Simulation summary

## tetragonal TaAsSe (No. 129)
MACE-MPA-0 (machine-learned potential) results
formation energy: -0.32 eV per atom

## orthorhombic NiRu₃Co₂ (No. 38), biaxially strained by +4.5% in the (100) plane, cell otherwise fixed
PBEsol results
magnetic moment: 0.45 μB per atom

## tetragonal ordered BeS₀.₅Se₀.₅ (No. 122), -2% biaxial strain parallel to (100)
TASK results
remark: doubtful
electron effective mass: 0.34 electron masses

## Pb4Hg2Se5Te (P-3m1)
PET-OMat-S (machine-learned potential) results
volume: 29.0 Å³ per atom

## monoclinic YCoNi₃Sn₆ (No. 8)
PBEsol results
volume: 18.8 Å³ per atom

## TiTaCu5Pt (Pmm2)
r2SCAN results
volume: 13.6 Å³ per atom

## trigonal TaMo₂Si₂C₅ (No. 156)
OFR2 results
formation energy: 0.10 eV per atom

## orthorhombic BaOsN₃ (No. 26)
PBEsol results
volume: 18.2 Å³ per atom

## hexagonal PdCuIn (No. 187)
PBEsol results
density of states within about 0.4 eV of the Fermi level: 0.334 states/eV per atom

## orthorhombic Ag₂GaBSe₄ (No. 40)
PBEsol results
formation energy: -0.17 eV per atom

## tetragonal dibarium ferrite (Ba₂Fe₂O₅) (No. 123)
PBEsol results
remark: not the ground state; doubtful
bulk modulus: 122 GPa

## rock-salt indium phosphide (No. 225)
r2SCAN results
lattice constant a: 5.495 Å
density: 5.835 g/cm³
mean distance to the nearest neighbour: 2.748 Å
experiment: InP (zincblende, F-43m): density = 4.78 g/cm³

## rhombohedral Ca₃NiO₄ (No. 167)
GAM results
calculated band gap: 0.59 eV

## orthorhombic InGaPSb (No. 17)
r2SCAN results
remark: doubtful: the gap is so narrow that the bands may be crossed or inverted
calculated smallest direct gap: 0.118 eV

## TaNb2MoW12 (Fmmm), at 4 GPa
r2SCAN results
longest distance from Ta to its first shell of neighbours: 2.753 Å
change in volume: -1.336 %

## cubic Zr₃Cu (No. 221)
PBEsol results
calculated band gap: 0.00 eV

## orthorhombic Ge₃SeTe₂ (No. 59), +2% biaxial strain parallel to (100)
LDA results
calculated band gap: 0.30 eV

## CaPdCl4 (I4/mcm)
HSE06 results
volume: 23.7 Å³ per atom

## cubic TiIrCo₄ (No. 216), under uniaxial strain of +1.2% in the [001] direction
r2SCAN results
remark: doubtful
density of states within about 0.2 eV of the Fermi level: 0.741 states/eV per atom
spin polarisation near the Fermi level: -29.53 %
largest spin moment on one atom: 1.919 μB

## GdCoAl5 (P4/mmm)
PBEsol results
remark: without LO-TO splitting
highest zone-center phonon: 382 cm⁻¹

## orthorhombic TiWPtSi₃ (No. 38)
r2SCAN results
volume: 14.5 Å³ per atom

## tetragonal HfZrIr₂Co₂In₂ (No. 115), -1.6% biaxial strain parallel to (001)
r2SCAN results
magnetic moment: 0.26 μB per atom

## cubic Mn₃Sn (No. 225), under uniaxial strain of -4.5% in the [001] direction
PBEsol+SOC results
remark: not the ground state; doubtful
calculated band gap: 0.00 eV
experiment: unstrained Mn3Sn (P63/mmc): band gap = 0 eV (a metal, no gap)

## tetragonal Co₉ZnGa₂ (No. 123), -4.5% biaxial strain parallel to (001)
PBEsol+SOC results
density of states within about 0.4 eV of the Fermi level: 1.411 states/eV per atom
largest spin moment on one atom: 1.535 μB
largest orbital moment on one atom, in size: 0.098 μB

## tetragonal Co₂RuNi₂Al₅ (No. 99), under uniaxial strain of -1.5% in the [001] direction
PBEsol results
mean transverse strain: 0.440 %

## tetragonal TiWMn (No. 107), -1% biaxial strain parallel to (110)
LDA results
density of states within about 0.2 eV of the Fermi level: 0.460 states/eV per atom
mean Fermi velocity: 5.254 10⁵ m/s

## triclinic HfPtS₄ (No. 1), 6 GPa
rev-vdW-DF2 results
remark: doubtful: the gap is so narrow that the bands may be inverted
electron effective mass: 0.62 electron masses

## monoclinic Au₂AgCu₂Zn₂ (No. 12)
PET-OMat-S (machine-learned potential) results
bulk modulus: 113 GPa

## Sn6H16O4P2 (P-1)
rVV10 results
formation energy: -0.20 eV per atom

## Fe2AsI (R3m), at 6 GPa
rev-vdW-DF2 results
density of states within about 0.2 eV of the Fermi level: 0.974 states/eV per atom
mean Fermi velocity: 1.669 10⁵ m/s
spin polarisation near the Fermi level: 36.57 %
largest spin moment on one atom: 1.847 μB

## cubic Rh₇Ag (No. 225), biaxially strained by +2.4% in the (001) plane, cell otherwise fixed
r2SCAN results
mean distance to the nearest neighbour: 2.745 Å
shortest distance from Rh to its first shell of neighbours: 2.745 Å
longest distance from Rh to its first shell of neighbours: 2.777 Å

## RhAg3Cu4 (P2/m), +2.4% biaxial strain in the (001) plane
r2SCAN results
calculated band gap: 0.00 eV